Calculated properties

r2SCAN+rVV10 gives zinc cluster (n = 5) on a monolayer MoSe2 support (lowest flat-lying form) a shortest Zn-Zn internuclear distance in the cluster of 2.53 Å, a closest contact with a surface Se atom of 2.96 Å, a Σq_Bader over the cluster atoms of 0.47 e, a cluster net spin magnetic moment from Hirshfeld analysis of 0.0 μ_B and an adhesion energy relative to the free cluster frozen in its supported geometry (positive = bound) of 1.75 eV.
HISS predicts that defect complex of an oxygen vacancy and an added hydrogen atom near the a-La2O3/a-SiO2 heterointerface (2.4 Å into the amorphous La2O3 from interface 1) (remark: one site in one model; the passivant doesn't stay bonded at the defect; an unsure charge correction; its depth differs with its charge; the same calculation in HSE06 missed its lab check) has a thermodynamic transition level ε(+3/+1) relative to the valence band maximum of amorphous La2O3 of 3.33 eV.
PBEsol (partly with r2SCAN force constants) + T-matrix and Boltzmann transport gives a molybdenum-on-aluminum substitution (Mo_Al) in wurtzite aluminum nitride (charge -1, 4 unpaired electrons, no free-carrier scattering, 1e20 defects/cm³, averaged over directions) (remark: the same calculation in r2SCAN missed its lab check on dopants that give free carriers; the defect's scattering is probably a little low; leaves out scattering by the defect's spin or reorientation; rough, as an atom is too loosely held to be harmonic; rough, as its distortion may be an artifact of one k-point) a lattice thermal conductivity (LTC) at T = 200 K of 116 W/(m K), a lattice thermal conductivity (LTC) at T = 400 K of 81.0 W/(m K) and a lattice thermal conductivity (LTC) at T = 600 K of 61.8 W/(m K).
r2SCAN molecular dynamics predicts that one impact of a neutral 25 eV Ar atom on α-quartz SiO2(0001) with 9.7 geminal silanols per nm² after 6.3 OH per nm² were exchanged for F (incident along the normal, on a line that passes 0.42 Å from F at the top and 1.70 Å from H 0.1 Å below the top, slab at 0 K, depths below the host's highest atom, negative above it) (remark: one trajectory, not a mean) has an instantaneous penetration depth of the projectile at 1.2 fs of -3.20 Å, an instantaneous penetration depth of the projectile at 7.1 fs of -2.55 Å, an instantaneous penetration depth of the projectile at 13 fs of -1.91 Å, an instantaneous penetration depth of the projectile at 20.4 fs of -1.22 Å, an instantaneous penetration depth of the projectile at 34 fs of -0.64 Å and an instantaneous penetration depth of the projectile at 50.2 fs of -0.24 Å.
r2SCAN+rVV10 gives the band of the bend of SiH bonded to three Si (2 modes per cell) beside the reacting site before the step SbH3(g) → SbH2* + H* (at two bonded surface atoms (bare Si and bare Si)) on otherwise H-terminated Si(110) (1.3 nm² cell) (remark: not checked against measurements) an IR intensity per cell with the field normal to the surface of 1.2 km/mol.
r2SCAN+rVV10 predicts that Br-adsorbed Nb(110) (θ = 4.3 Br/nm², initially adsorbate-free surface) (0.92 nm² cell) (remark: from a provisional projection) has a mean Br-Nb ICOHP for added Br bonded to 3 Nb of -2.08 eV and an average Br–Nb ICOBI of added Br atoms coordinated to 3 Nb of 0.33.
r2SCAN+rVV10//rev-vdW-DF2 gives Ir(C2H4)2Cp adsorbed on Ir(111) precovered with 1.2 (Cp) per nm² (1.61 nm² cell) (remark: the same calculation in rev-vdW-DF2 missed its lab check on clean surfaces) a formation energy (against Ir(C2H4)2Cp(g)) of -1.07 eV.
r2SCAN+rVV10//rev-vdW-DF2 predicts that cyclo[C(CHCH)CHCHCHCH](ads) → cyclo[C(CHC)CHCHCHCH](ads) + H(ads) over Al-terminated Ni2Al3 (10-11) (remark: not checked against measurements) has a reaction energy with each species adsorbed separately of -0.25 eV.
LAK on r2SCAN geometries gives an O atom (bonded to 1 In and 2 Ga; 3.87 Å from the defect) at an O vacancy with one H 2.3 Å away (charge -1; as H on metal; the missing O was bonded to 1 In, 1 Ga and 1 Zn; the metals nearest to the vacant site are Ga at 1.6 Å, In at 1.8 Å, Zn at 2.6 Å, Zn at 2.9 Å and Ga at 3.4 Å) in amorphous phase of In-Ga-Zn-O with 2:1:1 cation stoichiometry (remark: such values missed their lab check; a learned potential made the glass; metals trap two of the electrons, and in HSE06 such forms are almost never as stable as charge +1) a ¹⁷O QCC (C_Q) of 4.61 MHz.
r2SCAN gives a Ga atom (bonded to 5 O; to 4 O without the defect; 3.37 Å from the defect) at an O vacancy (charge +2; the missing O was bonded to 3 Ga; nearest metals Ga at 2.6 Å, Ga at 2.7 Å, Ga at 2.8 Å, Ga at 3.0 Å and Ga at 3.4 Å) in amorphous Ga-Zn mixed oxide with a molar Ga-to-Zn ratio of 5:1 (remark: not checked against measurements; a learned potential made the glass; without the cell's charged background, about 0.2 eV higher per unit of positive charge; with the core hole its sign may differ) an initial-state Ga 1s core-level binding energy shift relative to the Ga average in the defect-free film of -0.14 eV and a defect-induced initial-state shift in the Ga 1s binding energy of the same atom of 0.04 eV.
RPBE on rescaled r2SCAN geometries predicts that a freestanding NW (wire axis ∥ [111], D = 1.26 nm) of ScAl [Pm-3m] (38 atoms per repeat, as Al19Sc19, 300 K, current along the wire) (remark: not checked against measurements; partly reconstructed from the ideal cut; functionals differ widely on its moments) has a ballistic quantum conductance at ΔEF = -0.2 eV of 3.54 G₀, a ballistic quantum conductance at ΔEF = -0.1 eV of 4.42 G₀, a ballistic quantum conductance at ΔEF = +0.1 eV of 3.50 G₀ and a ballistic quantum conductance at ΔEF = +0.2 eV of 3.00 G₀.
LC-ωPBE-D3(BJ)/SMD//B3LYP-D4 gives the aqueous cleavage of the Si-O bond of Si(OH)3-OSiH3 (a cluster model of SiO2) by H3PO4 (2 further explicit waters, etchant at 1 mol/L, associative path) (remark: this method missed its lab check; the change with temperature is unreliable) a log10 of the reaction rate per bond in 1/s from the Eyring equation at 80 °C with 1 M etchant of 2.3 and a log10 of the reaction rate per bond in 1/s from the Eyring equation at 160 °C with 1 M etchant of 2.3.